Simulation summary

Calculations on the initial uptake of tetrakis(dimethylamido)hafnium after the inhibitor (dimethylamino)trimethylsilane (100 Pa; a layer with a one-molecule gap in each cell wherever it stays) on pristine TiN(100) against an amorphous HfO2 surface carrying 6.7 OH groups per nm² (at 10 Pa precursor) with transition-state theory on optB88-vdW//r2SCAN+rVV10 (no better than guessing on published processes) (remark: r2SCAN+rVV10 missed its lab check on sticking probabilities; first steps on ideal surfaces, not a film's selectivity; one patch of a glass that a learned potential made; this approach missed its lab check on selectivity; uptake on HfO2 is rough; uptake on TiN(100) may be too high) yield a log10 of the uptake rate on TiN(100) over that on HfO2 (150 °C) of 0.0 and a log10 of the uptake rate on TiN(100) over that on HfO2 (250 °C) of 0.1.